Calculations on La2Au3GaAl4 (space group No. 115) with HSEsol yield a density of states within about 0.4 eV of the Fermi level of 0.340 states/eV per atom.
With MACE-MPA-0 (machine-learned potential), we obtain for Ca2OS (space group No. 59) a formation energy of -2.54 eV per atom.